Compound	Symmetry	Case	Theory	Remark	Result
PbCdI4	P3m1, #156	Vac_I⁰ (site 1 of 4), 24-atom cell, from the pure elements	revPBE+D3(BJ)	-	defect formation enthalpy ΔHf 2.98 eV
arsenopyrite (iron arsenic sulfide)	-	(001) surface plane, 10.7 Å film	PET-OMat-S (machine-learned potential)	-	surface formation energy 0.99 J/m^2
HgMnTe2	P-4m2, #115	Al_Hg, 1 in 8	GGA-PBE	doubtful	cell spin magnetic moment 0.003 Bohr magnetons; largest atomic spin magnetic moment 4.076 Bohr magnetons
Be3La2As4	P-6m2	-	PET-MAD-S 1.6 (machine-learned potential)	-	volume per atom 24.2 Å^3/atom
Y4AgHg2In	R-3m	(11-20) surface, 12.9 Å film	GGA-PBEsol	-	theoretical band gap 0.00 eV
PtCoO2	R-3m, #166	-	r2SCAN+rVV10	doubtful	density of states within about 0.2 eV of the Fermi energy 0.135 states/eV per atom
pyrite-type gold diantimonide	-	(001) surface plane, 10.2 Å film	GGA-PBEsol	doubtful: it includes the strain energy of another functional's geometry	surface formation energy 0.55 J/m^2
Mo	Im-3m	(110) surface, 6.6 Å film	optB88-vdW	-	density of states within about 0.2 eV of the Fermi energy 0.999 states/eV per atom